Formula & Symmetry & System & Functional & Substitution energy [eV] \\
\hline
tetragonal RbSr$_3$AsSe$_2$ & P4/mmm, no. 123 & tellurium-for-arsenic substitution, 1 in 4 & GGA-PBEsol & -1.5 \\